Computed values

We ran DFT-r2SCAN on a neutral Ti monovacancy (site 1 of 2) in monoclinic Ti3GeO8 [P2/m] (48 atoms per supercell) (remark: doubtful: the moment doesn't fit the electron count, so bands are partly filled on this k-mesh) and found that its total spin moment per cell is 2.948 Bohr magnetons and its highest spin magnetic moment among all atomic sites is 0.669 Bohr magnetons.

We ran DFT-PBE on a neutral Ga monovacancy (site 1 of 4) in trigonal InGa2N3 (indium gallium nitride) [P3m1] (36 atoms per supercell) (remark: doubtful) and found that its total spin moment per cell is 2.999 Bohr magnetons.

When a Bi-on-Si substitution in cubic ordered Si0.25Ge0.75C [P-43m] (1/4 substitution) is calculated with r2SCAN+rVV10 (remark: doubtful: the moment doesn't fit the electron count, so bands are partly filled on this k-mesh), the total spin moment per cell is 0.778 Bohr magnetons and the highest spin magnetic moment among all atomic sites is 0.102 Bohr magnetons.

When a neutral Sn monovacancy (site 3 of 4) in monoclinic ordered Sn0.25Ge0.125Si0.625 [Cm] (48 atoms per supercell) is calculated with DFT-r2SCAN (remark: doubtful), the total spin moment per cell is 0.335 Bohr magnetons and the highest spin magnetic moment among all atomic sites is 0.041 Bohr magnetons.